{"compound": "FeSi16H12", "space_group": "P-1", "method": "HSE06", "computed Eg (direct) [eV]": 2.43}